Calculated properties

formula	symmetry	system	method	remark	result
water-only wet etch step on an oxidized Ge nitride surface (cluster GeF3-NH2, Ge-N bond hydrolyzed)	-	associative mechanism, in pure water, 3 extra water molecules treated explicitly	DLPNO-CCSD(T)/CBS//B3LYP-D4 plus ωB97M-V/SMD solvation	this method missed its lab check; the change with temperature is unreliable	log10(k_Eyring/s⁻¹) per bond at 80 °C in pure water 1.1; log10(k_Eyring/s⁻¹) per bond at 160 °C in pure water 3.2
2H-AlN	-	Li incorporated on the Al sublattice, spin magnetic moments of 1 and 0 μB in charge states -1 and -2, respectively	hybrid DFT (HSE06)	-	(−1/−2) double acceptor level above the valence band 1.80 eV; (−1/−2) double acceptor level below the conduction band 3.80 eV
ZB GaAs	-	interstitial Cl, lowest-energy structure on the migration pathway	hybrid DFT (HSE06)	the same calculation in r2SCAN missed its lab check	principal value of the isotropic elastic dipole tensor, P, for q = -1 and E_F = E_VBM (positive = expansive) 11.5 eV
amorphous 1:4:1 indium-gallium-zinc oxide	-	O atom (bonded to 1 In, 1 Ga and 1 Zn; 3.43 Å from the defect) at an O vacancy (charge +2; the missing O was bonded to 1 In and 2 Ga; nearest metals Ga at 2.6 Å, In at 2.6 Å, Ga at 2.8 Å, Ga at 3.0 Å and Ga at 3.2 Å)	HSE06 on r2SCAN geometries	such values missed their lab check; a learned potential made the glass	¹⁷O quadrupole coupling constant (C_Q) 5.38 MHz
[Bi(C2O4)(OH)(H2O)3](aq)	-	pentagonal pyramidal, singlet, ligand bound by 2 carboxyl O; ligand, in any protonation state: oxalate	ωB97M-V/SMD//B3LYP-D4 with no outer waters	-	lowest bismuth–carboxyl oxygen Wiberg bond order 0.34; max WBI(Bi–O_carboxyl) 0.35; bismuth–hydroxo Wiberg bond order (WBO) 0.71; smallest WBI between Bi and a coordinated water molecule 0.15; maximum bismuth–water bond order (Wiberg) 0.20
Ta-substituted α-Ga2O3 (R-3c) ([Ta] = 1.3×10²¹ cm⁻³, 3.12% of Ga sites)	-	periodic neutral dopants, r2SCAN lattice of the undoped material, dopant site symmetry 1, SOC not included	DFT (r2SCAN)	not checked against measurements; another form is close in energy, and other methods may prefer it	average energy of the next-to-lowest majority-spin Ta d band within the conduction band, from the valence band edge 4.92 eV; bottom of the second-lowest majority-spin tantalum d level in the conduction band above the valence band edge 4.91 eV; E_top(second-lowest Ta d level, majority spin, in CB) − E_VBM 4.93 eV; electron occupancy of the next-to-lowest majority-spin Ta d level lying in the conduction band 0.0 %; Ta site projection of the second-lowest spin-majority Ta d-derived conduction-band state 70 %
zinc-blende Ge0.5Si0.5	-	O incorporated on the Ge sublattice, ordered supercell, q = -1, 1 unpaired electron, off-site O (interstitial–vacancy-like)	DFT (PBEsol)	from a small supercell, whose images affect the defect strongly; rough, as an atom is too loosely held to be harmonic; the force constants are rough	spring constant for stretching between oxygen and each of the 2 closest silicon atoms adjacent to it or to its initial position 16.5 eV/Å²; O–Si bond-stretching force constant (3rd to 4th closest Si atoms among the neighbours of O and of its original site) 0.5 eV/Å²
silicon vacancy (V_Si) in the vicinity of the Si(001)-Si2N2O interface	-	2.3 Å into Si from interface 1, 4-fold Si-coordinated site	hybrid DFT (HSE06)	one site in one model; one charge is only metastable; a nearby site is lower; a lower state of another sort isn't counted; includes a wider rearrangement of the stack; this method missed its lab check; includes rebonding	vertical (Franck–Condon) transition level from charge state -1 to 0, above E_V of Si 0.62 eV; reorganisation energy released in charge state 0 after vertical charge transition from -1 1.02 eV; configuration-coordinate difference ΔQ between the 0 and -1 charge states 17.5 amu^½ Å
orthorhombic ZrSi2	Cmcm, orthorhombic	free-standing 0.42 nm diameter [001] nanowire, 3 atoms/cell, cell formula ZrSi2, 300 K, I ∥ wire axis	RPBE on rescaled r2SCAN geometries	not checked against measurements; another spin state competes	ballistic Landauer conductance 1.45 G₀; specific ballistic conductance G_b/A 0.807 ×10¹⁵ S/m²; ballistic conductance per unit area relative to bulk 2.12; ratio of electrical conductivity to that of the bulk for a common constant relaxation time 1.46; ratio of majority-spin to total ballistic conductance 65 %
reaction ScCl3* + SiCl3* → ScCl2* + SiCl4* on Sc/Si-terminated ScSi(010) (axes c < a < b)	-	-	harmonic transition-state theory on r2SCAN+rVV10//rev-vdW-DF2	the same calculation in rev-vdW-DF2 missed its lab check on barriers; only an estimate, as no saddle converged; a reactant or product has no intact minimum; further bonds break past the saddle	base-10 logarithm of the per-site forward rate constant in s⁻¹ at 200 °C and unit coverages -31.7; base-10 logarithm of the per-site forward rate constant in s⁻¹ at 300 °C and unit coverages -23.6; base-10 logarithm of the per-site forward rate constant in s⁻¹ at 400 °C and unit coverages -17.9
gaseous SiH3(nPr)	-	name: propylsilane	binary-encounter-Bethe (BEB) theory on G0W0 levels//ωB97X-D3(BJ)	not checked against measurements	total ionisation cross section σ_ion for 100 eV electrons 12.8 Å²; total ionisation cross section σ_ion for 200 eV electrons 9.84 Å²; total ionisation cross section σ_ion for 500 eV electrons 5.62 Å²; total ionisation cross section σ_ion for 1000 eV electrons 3.37 Å²
bare Au(111) surface	-	ordered monolayer of the alcohol C18H38O (R-OH → RO* + ½ H2, R = octadecyl), molecular coverage 4.58 nm⁻², 1 per periodic cell	r2SCAN+rVV10 on rev-vdW-DF2 geometries	not checked against measurements; without the herringbone reconstruction	reaction energy per molecule relative to the uncoated surface and gas-phase molecules (negative = favorable) -0.71 eV; work function Φ of the uncoated substrate 5.25 eV
amorphous In-Zn oxide (In:Zn = 1:2)	-	Zn atom (neighbours O at 1.94, 2.04 and 2.05 Å; H at 1.61 Å; nearest metal Zn at 3.05 Å; 1.61 Å from the defect) at two interstitial H from a split H2 (charge 0; as one H on metal and a hydroxyl; the metals nearest to either H are Zn at 1.6 Å, Zn at 2.4 Å, Zn at 2.4 Å, Zn at 2.5 Å and In at 2.6 Å)	LAK ΔSCF on r2SCAN geometries	not checked against measurements; a learned potential made the glass	ΔE_B(Zn 2p) with respect to the pristine-film Zn average -0.24 eV
V_O with 2 added F near the a-La2O3/a-HfO2 interface	-	in the amorphous HfO2, 0.5 Å away from interface 1	DFT (r2SCAN)	one site in one model; a lower structure may be missing; includes a wider rearrangement of the stack; not checked against measurements	energy change on passivation, atoms exchanged with F2 molecules, Fermi level at midgap of amorphous La2O3 (negative if exothermic) -9.96 eV; ΔE_rxn for passivation from 2 HF releasing H2 (exothermic negative), at mid-gap E_F of amorphous La2O3 -4.33 eV
hexagonal La2O3	P-3m1	Si on La's site next to interstitial H, charge 0, Cs symmetry, local vibrational mode: the highest of 7	HSE06 at r2SCAN's lattice	-	vibrational wavenumber in the harmonic approximation using a cell with 70 sites and a single k point 1089 cm^-1
(001)-oriented polar orthorhombic Hf0.5Zr0.5O2 film (space group Pca2_1) between two short-circuited TiN(110) electrodes	-	8 cation layers, ordered alloy, rock-salt TiN strained to match the film, abrupt interfaces, single domain, polarization referenced to cubic fluorite	LDA on r2SCAN+rVV10 geometries	the same calculation in HSE06 missed its lab check	Φ_n (P pointing toward the interface) 0.46 eV
hydroxylated wurtzite ZnO(0001), with 5.6 bridging OH per nm²	-	O atom (bonded to C; 3.7 Å above the adsorbate-free surface's top heavy atom; one of 3 alike) of intact adsorbed Mo(CO)6, coverage 0.92 per nm²	r2SCAN on r2SCAN+rVV10 geometries	the slab has an unscreened polarization field; a bond of the surface opens	ground-state q_Bader(O) -1.16 e; Bader charge on core-ionised O, counting the hole's positive charge -0.69 e; Bader electrons gained by the adsorbate upon core-hole creation (overestimates the charge transfer) 0.18; difference between the highest and lowest initial-state O 1s shifts of like atoms 0.15 eV
adsorbate-free Si(111) (2×2) surface with adatoms and rest atoms	-	C atom (bonded to H and 2 C; C-C 1.34 to 1.48 Å; one of 2 alike) of intact adsorbed aniline, surface coverage 0.65 nm⁻²	r2SCAN on r2SCAN+rVV10 geometries	the real surface's full reconstruction is left out; less sure, as electrons probably drifted into a level that the hole pulls down	Bader charge on core-ionised C, counting the hole's positive charge -1.23 e; Bader electrons gained by the adsorbate upon core-hole creation (overestimates the charge transfer) 0.40
hydroxylated rutile SnO2(110), with 4.7 terminal OH and 4.7 bridging OH per nm²	-	reaction O-SnMe3* + H2O → O-SnMe2(OH)* + CH4 (co-reactant's ligand exchange; following O-H* + SnMe4 → O-SnMe3* + CH4; the grafted Sn is bonded to one O of the surface), 1.29 nm² cell	transition-state theory on HSE06-D3(BJ)//r2SCAN+rVV10	r2SCAN+rVV10 missed its lab check on barriers; other bonds change too; sensitive to the slab's thickness	log10 of the surface reaction rate constant in s⁻¹, starting from the adsorbed state, at 300 °C -1.0; log10 of the surface reaction rate constant in s⁻¹, starting from the adsorbed state, at 400 °C 0.9
diamond-cubic Ge	Fd-3m, cubic	substitutional Pd atom, spin magnetic moments of 1 and 0 μB in charge states +1 and 0, respectively	hybrid DFT (HSE06)	the spin is unsure; such barriers missed their lab check, and real ones can be far lower	electron capture barrier from Marcus theory (initial charge state +1) 1.04 eV; classical hole trapping barrier from configuration-coordinate potential energy curves, defect charge 0 before capture 0.01 eV; Marcus activation energy for hole capture by the defect in charge state 0 0.01 eV
cubic BN	F-43m, cubic	Si-C pair (Si_B–C_N), charge +1, spin 1/2, about C3v symmetry, nucleus: B with 4 N at 1.56 Å, 2.83 Å from the atom with the most spin, mean of 3 alike	hybrid DFT (HSE06)	probably depends on the cell's size; in a test radical the isotropic part was over 25% off the all-electron value	isotropic ¹¹B hyperfine coupling constant -5.09 MHz; axial part b of the boron-11 hyperfine tensor (where A∥ = a + 2b) 0.40 MHz
cubic GaSb	F-43m, cubic	interstitial H at the Sb core of the 30° Shockley partial, Burgers vector 1/6⟨112⟩, line along ⟨110⟩, glide plane (111), core structure: glide set, with its core atoms paired along the line, one defect per 17.3 Å of line	DFT (r2SCAN)	-	nearest-neighbor distance of H in bulk, q = +1 1.77 angstrom; Löwdin charge of H in the bulk, charge state +1 -0.09 e
fluorinated monoclinic HfO2(001), with 7.6 bridging F per nm²	-	C atom (bonded to 3 H and C) of intact adsorbed EtOH, coverage 0.95 per nm²	HSE06 ΔSCF on r2SCAN+rVV10 geometries	not checked against measurements; one of several forms of this termination; the surface is metastable, as it has a lower form	C 1s core-level shift relative to C bonded to 3 H and C in gas-phase EtOH 0.24 eV
cubic W	Im-3m, cubic	randomly placed Pt atoms on W sites, concentration of 12.0 per 100 host sites, no thermal vibrations, isotropic average	PBEsol + Kubo-Greenwood	-	ρ_0 66.8 micro-ohm cm; ratio of residual resistivity ρ_0 to defect content 5.6 μΩ cm per % of sites